First-principles data

We ran DFT-HSE06 on Al₂ZnPtY [I4mm] and found that its formation energy is -0.86 eV/atom.

We ran MS1 on Mg₅Se₂Te₃ [R3m] and found that its formation energy is -1.10 eV/atom.